formula & symmetry & theory & result \\
\hline
ThPtAl & P-62m, hexagonal & r²SCAN & occupation n_6d per Th atom 2.8; centroid of the occupied Th 6d PDOS (EF = 0) -2.97 eV; occupation n_5f per Th atom 0.6; centroid of the occupied Th 5f PDOS (EF = 0) -2.21 eV; occupation n_5d per Pt atom 8.8; centroid of the occupied Pt 5d PDOS (EF = 0) -4.18 eV \\
Hf3AsP2 & P6_3/mmc, hexagonal & r²SCAN & mean atomic volume 18 A^3/atom \\
RhPd3Si2 & Pmc2_1, orthorhombic & r²SCAN & average interband contribution to Im(ε) in the 800–2500 nm range 29 \\
BaCaSb & P4/nmm, tetragonal & r2SCAN+rVV10 & density of states at the Fermi energy including spin-orbit interaction 0.36 per eV per atom \\
Cs2CuNbSe4 & Fddd, orthorhombic & r2SCAN+rVV10 & bulk modulus B0 20 GPa \\
Sr2Ag3AlSn4 & P-4m2 & r²SCAN & crystallographic density Dx 6.58 g/cm3 \\
CoRh14Pt & Amm2, orthorhombic & r²SCAN & unsigned on-site spin magnetic moment (Co, w/ SOC) 2.26 Bohr magnetons \\
BaAu11Ga & C2/m, monoclinic & r²SCAN & ħω_p (intraband, unscreened) 4.58 eV; lowest of the three principal unscreened plasma energies 4.09 eV; plasmonic figure of merit −ε′/ε″ at 633 nm 0.89; solar absorptivity of the opaque material 32 %; visible transmittance T_vis at a film thickness of 10 nm 36 %; width of the hyperbolic region 0.00 eV \\